First-principles data

Task: estimate the PBE+D3(BJ) result for trigonal Ga4TeSe2S (space group No. 156).
Answer: lowest q = 0 optical phonon frequency ν_opt (minus sign if imaginary) 15.72 cm⁻¹

Q: What does GGA-PBEsol give for CsCl-type RuAl ((001) biaxial strain, ε = -2.4%)?
A: The lowest q = 0 optical phonon frequency ν_opt (minus sign if imaginary) is 333.6 cm⁻¹.

Q: What does r²SCAN give for cubic In4Se3S (space group No. 221) (uniaxially strained by -1.5% along [111])?
A: The lowest q = 0 optical phonon frequency ν_opt (minus sign if imaginary) is 23.59 cm⁻¹.

Task: estimate the non-SCC DFTB (tight binding) result for α-quartz SiO2 (space group No. 154) (uniaxially strained by +2% along [1-100]).
Answer: lowest q = 0 optical phonon frequency ν_opt (minus sign if imaginary) 100.4 cm⁻¹

Q: What does DFT-LDA give for trigonal YGa2N3 (space group No. 164)?
A: The lowest q = 0 optical phonon frequency ν_opt (minus sign if imaginary) is -127.1 cm⁻¹.

Task: estimate the PET-OMat-S (machine-learned potential) result for γ′-Fe4C.
Answer: lowest q = 0 optical phonon frequency ν_opt (minus sign if imaginary) 138.3 cm⁻¹

Task: estimate the SevenNet-0 (machine-learned potential) result for tetragonal Zr4CP4 (space group No. 139) ((001) biaxial strain, ε = +0.75%).
Answer: lowest q = 0 optical phonon frequency ν_opt (minus sign if imaginary) 22.12 cm⁻¹

Task: estimate the DFT-LDA result for beta-MgCl2 (space group P-3m1).
Answer: lowest q = 0 optical phonon frequency ν_opt (minus sign if imaginary) 164.9 cm⁻¹